First-principles data

With DFT-r2SCAN, we obtain for a Ga atom (bonded to 5 O; 3.53 Å from the defect) at interstitial H (charge +1; as a hydroxyl; nearest metals Zn at 2.6 Å, In at 2.6 Å, In at 2.7 Å, Ga at 3.4 Å and Ga at 3.4 Å) in a-InGaZnO4 model prepared by cooling at 270 K/ps (remark: such values missed their lab check; a learned potential made the glass) a nuclear quadrupole coupling constant C_Q of ⁷¹Ga of -12.5 MHz and an asymmetry η_Q of the quadrupole coupling tensor of 0.26.

Calculations on an isolated pair of neutral Ba and Pb atoms (lowest electronic state found, head-on collision, by centre-of-mass energy) with scalar-relativistic r2SCAN (remark: not checked against measurements; lacks spin-orbit coupling, which matters here) yield a closest-approach distance at 1 eV of 2.385 Å, a closest-approach distance at 3 eV of 2.219 Å, a closest-approach distance at 10 eV of 1.959 Å, a closest-approach distance at 30 eV of 1.672 Å and a closest-approach distance at 100 eV of 1.339 Å.

Calculations on the reaction GeH4(g) + H* → GeH3* + H2(g) (exchange with a surface group; the molecule's Ge atom gives one of its own H atoms to the leaving group, and takes the surface's) at a surface Si atom that is rebonded to a step on Si(001)-(2×1)-H surface with SB steps (rebonded) (4.73 nm² cell) with transition-state theory on r2SCAN+rVV10 (remark: not checked against measurements) yield a log10(rate/s⁻¹) per free site from the gas at 1 Torr, 400 °C of -8.7, a log10(rate/s⁻¹) per free site from the gas at 1 Torr, 600 °C of -5.4, a log10(rate/s⁻¹) per free site from the gas at 1 Torr, 800 °C of -3.4, a log10(rate/s⁻¹) per free site from the gas at 1 Torr, 1000 °C of -1.9 and a log10(k/s⁻¹) from the adsorbed state at 400 °C of -1.2.

Calculations on the etch step (*O)SiF3 + CH3F(g) → *OCH3 + SiF4(g) (CH3F breaking the last Si-O back bond; once the site has reacted with 2 HF) on amorphous SiO2 with 4.1 OH per nm² (at the Si that starts bonded to F at 1.56, F at 1.57, F at 1.57 and O at 1.60 Å, whose 1.60 Å bond breaks, 1.45 nm² cell) with HSE06-D3(BJ)//r2SCAN+rVV10 with a CCSD(T) cluster correction (remark: r2SCAN+rVV10 missed its lab check on barriers; one patch of a glass that a learned potential made; one site of one small amorphous model; the surface is metastable, as it has a lower form) yield an activation barrier relative to the adsorbed reactants of 2.46 eV, a ΔE_TS vs. isolated reactants of 2.12 eV, a reverse barrier from the adsorbed products of 2.33 eV and an overall barrier height (greatest energy of any state above any preceding one, desorption steps included) of 2.46 eV.

With transition-state theory on r2SCAN+rVV10, we obtain for the reaction AsH3(g) → AsH2* + H* (dissociative adsorption) at two bonded surface atoms (bare Ge and bare Ge) on otherwise H-covered Si(110) (1.25 nm² cell) (remark: this method missed its lab check on barriers) a log10(rate/s⁻¹) per free site from the gas at 1 Torr, 400 °C of 2.6, a log10(rate/s⁻¹) per free site from the gas at 1 Torr, 600 °C of 2.6, a log10(rate/s⁻¹) per free site from the gas at 1 Torr, 800 °C of 2.7, a log10(rate/s⁻¹) per free site from the gas at 1 Torr, 1000 °C of 2.8, a log10(k/s⁻¹) from the adsorbed state at 400 °C of 8.5 and a log10(k/s⁻¹) from the adsorbed state at 600 °C of 9.5.

With B2GP-PLYP-D3(BJ)//ωB97X-D3(BJ), we obtain for the gas-phase dissociative ionization e⁻ + AlMe3(thf) → AlMe2(thf)⁺ + CH3 + 2 e⁻ (thf: tetrahydrofuran) (remark: not checked against measurements) a 0 K thermochemical limit for the reaction of 8.02 eV.

With LC-ωPBE-D3(BJ)/SMD//B3LYP-D4 with no outer waters and a literature proton hydration energy, we obtain for the aqueous half-reaction [Mn(OH)4(H2O)2]⁻ + e⁻ ⇌ [Mn(OH)4]²⁻ + 2 H2O (remark: the same calculation in ωB97M-V/SMD missed its lab check; the method's mean absolute error on like measurements is 0.44 V; a structure keeps a stray imaginary mode) an E° vs SHE of -0.53 V.

With RPBE ΔSCF on r2SCAN+rVV10 geometries, we obtain for a B atom (in BCl2; bonded to 2 Cl, and to 2 Ir of the surface) of the adsorbed product of the step BCl3 → BCl2* + Cl* on clean (111) surface of iridium (coverage 0.98 per nm²) (remark: not checked against measurements; the product may have lower forms) a work-function-corrected B 1s binding energy shift vs. B with 3 bonded Cl neighbours in BCl3 vapour (Φ of the adsorbate-free surface added) of -4.40 eV.

Calculations on the intralayer interstitial Ti_i in unsupported monolayer InSe with DFT-HSE06 (remark: the same atoms are lower as another defect; not checked against measurements) yield a binding energy of the free neutral atom to the sheet (positive if bound) of 2.26 eV.

Calculations on the (10-10) inversion domain boundary with the IDB* structure in CdS (P63mc) (after sliding sideways from the ideal structure, under 2% compressive biaxial strain in the plane, repeated every 30 Å) with HSE06 on r2SCAN geometries (remark: not checked against measurements) yield a computed reference band gap, defect-free bulk of 2.188 eV.

With DFT-HSE06, we obtain for Co at an interstitial site in w-AlN (remark: a lower state may be missing; less sure for a partly filled d or f shell; the host's gap may be too narrow; this method missed its lab check) a (2+/1+) thermodynamic transition level above the valence band edge of 1.41 eV, a (2+/1+) thermodynamic transition level below the conduction band edge of 4.19 eV, a (1+/0) thermodynamic transition level above the valence band edge of 4.37 eV, a (1+/0) thermodynamic transition level below the conduction band edge of 1.23 eV, a (0/1-) thermodynamic transition level above the valence band edge of 4.91 eV and a (0/1-) thermodynamic transition level below the conduction band edge of 0.69 eV.

With r2SCAN+rVV10, we obtain for zinc blende ZnO doped with 25% Mg on the cation sites (stress-free, one quasi-random Zn36Mg12O48 cell) (remark: not checked against measurements) an E − E_wz of 21.5 meV per formula unit.

With rev-vdW-DF2, we obtain for the reaction CH3CH2CHC* → CH3CHCHC* + H* on Al-terminated γ-TiAl(110) a length of the breaking C-H bond in the transition state of 1.76 Å, an absolute value of the transition-state imaginary frequency, frozen slab of 673 cm-1, a q_Bader(ads) at the TS of -2.32 e and a ΔZPE‡ (forward) of -0.18 eV.

With r2SCAN with HSE06 band edges, we obtain for Li replacing Ca in fluorite CaF2 (in the growth that favours it most, with chemical potentials relative to the elements of -5.26 eV for Li and -10.54 eV for Ca) (remark: not checked against measurements) an E_f(q = +1, E_F = E_VBM) of 1.98 eV, an E_f(q = 0, E_F = E_VBM) of 2.48 eV, an E_f(q = -1, E_F = E_VBM) of 3.96 eV and a defect formation enthalpy with the Fermi energy at midgap of -0.76 eV.

With ωB97M-V/SMD//B3LYP-D4, we obtain for the first intermediate in the aqueous cleavage of the Ga-O bond of Ga(OH)2(H2O)-OIn(OH)2(H2O) (a cluster model of an oxide of In, Ga, Zn or Sn, such as IGZO or ITO) by HF2⁻ (3 further explicit waters, etchant at 1 mol/L, a path on which the metal first binds the new group; at this point: with the bond whole and a new group other than water on the metal) a Ga-O WBO (bond to leaving group) of 0.55, an IAO charge on the central Ga atom of 1.43 e, a q_IAO(leaving O) of -0.86 e and a Wiberg bond order (WBO) of the new gallium–fluorine bond of 0.58.

Calculations on V_N near the Si4O5N2/Si(001) interface (2.1 Å into the amorphous Si4O5N2 from interface 1, at a site bonded to 3 Si) with HISS (remark: one site in one model; the defect moves or rebonds away from this site; not converged with the cell's size; the same calculation in HSE06 missed its lab check) yield a trap energy E_T − E_V for the +1/0 transition, referenced to the Si valence band of 0.88 eV.

Calculations on a Zn atom (bonded to 4 O; to 5 O without the defect; 3.16 Å from the defect) at an O vacancy holding one H (charge +1; as H on metal; the missing O was bonded to 1 In and 2 Ga; nearest metals Ga at 1.9 Å, In at 2.0 Å, Ga at 2.9 Å, In at 3.1 Å and Zn at 3.3 Å) in amorphous In-Ga-Zn oxide (In:Ga:Zn = 1:2:1) with DFT-r2SCAN (remark: not checked against measurements; a learned potential made the glass; includes a lasting rearrangement of the glass; without the cell's charged background, about 0.2 eV higher per unit of positive charge; with the core hole its sign may differ) yield a ΔE_B(Zn 1s, initial state) with respect to the pristine-film Zn average of 0.43 eV and a Zn 1s binding energy shift without final-state effects, relative to the same atom in the absence of the defect of 0.41 eV.

Calculations on SiH2Cl2(ads) → SiH2Cl(ads) + Cl(ads) on the Ni(111) surface with harmonic transition-state theory on optB88-vdW//rev-vdW-DF2 (remark: the same calculation in rev-vdW-DF2 missed its lab check on barriers; it probably has a faster way to split; only an estimate, as no saddle converged; a reactant or product has no intact minimum) yield a common logarithm of the rate constant of the back reaction in s⁻¹ per site, at 300 °C and unit coverages of -2.8.

With rev-vdW-DF2//r2SCAN+rVV10, we obtain for the reaction O-H* + HfCp2Cl2 → O-Hf(C5H5)Cl2* + CpH (with further changes of bonds; HfCp2Cl2 = dichlorobis(cyclopentadienyl)hafnium) on amorphous TiO2 with 4.1 OH per nm² (1.46 nm² cell) (remark: r2SCAN+rVV10 missed its lab check on barriers; one patch of a glass that a learned potential made) an activation energy from the adsorbed state of 0.72 eV and a saddle-point energy relative to the isolated reactants of -0.46 eV.

Calculations on Cl replacing C in 4H-SiC (P63mc) (4H polytype, charge -1, on the C site with 4 Si at 1.88 to 1.90 Å, atom: Si with 3 C at 1.85 Å and 3 Si at 2.48 Å, 2.6 Å from the defect) with r2SCAN ΔSCF (remark: such values missed their lab check; the frozen core may make Si's shifts 10 to 20% too large) yield a Si 2p core-level shift relative to the same site in the perfect crystal of -1.43 eV, a Si 2p binding energy minus its site-averaged value in the defect-free lattice of -1.41 eV, a Si 2p BE shift due to initial-state effects, relative to the same lattice site in the pristine bulk of -1.02 eV and a final-state contribution to the Si 2p core-level shift relative to the same site in the perfect crystal of -0.41 eV.

Calculations on YCoIn5 (P4/mmm) (r2SCAN structure) with r2SCAN + spin-orbit coupling yield a product of bulk resistivity and electron mean free path for current along a, with constant mean free path of 16.8 ×10⁻¹⁶ Ω m², a product of bulk resistivity and electron mean free path for current along c, with constant mean free path of 29.1 ×10⁻¹⁶ Ω m² and a resistivity-mean free path product ρλ in the constant-λ approximation (from the orientationally averaged conductivity) of 19.5 ×10⁻¹⁶ Ω m².

Calculations on the reaction Zn(Me-amd)* → Zn* + Me-amd* on Ru(0001) (Me-amd: N,N'-dimethylacetamidinate) with rev-vdW-DF2 yield a length of the breaking Zn-N bond in the transition state of 2.39 Å, an absolute value of the transition-state imaginary frequency, frozen slab of 30 cm-1, a q_Bader(ads) at the TS of -0.14 e and a ΔZPE‡ (forward) of -0.01 eV.

Calculations on rutile TiO2 with 2 Y for Ti and 2 Cl for O in 8 formula units (lowest arrangement found, stress-free, space group Imma, the ideal rutile cell's axes a ≤ b, single domain at 0 K and fixed strain) with DFT-PBEsol (remark: the same calculation in r2SCAN+rVV10 missed its lab check; undoped rutile TiO2 comes out much too soft) yield a min. principal dielectric constant (static) of 33.4, an intermediate principal static relative permittivity of 41.9 and a highest principal value of the static permittivity tensor of 119.

Calculations on Ta at the coincidence interface of Mo(001) with TiN(001) (one solute atom per 0.79 nm², matched at 8:9 surface cells, rotated by 45°, TiN strained by -0.7% and -0.7%) with DFT-PBEsol (remark: the same calculation in r2SCAN missed its lab check; an idealized interface, with no sites tried inside the TiN) yield a Rice-Wang strengthening energy per solute atom (positive = strengthening, negative = embrittling), solute remaining on the TiN surface of 5.30 eV.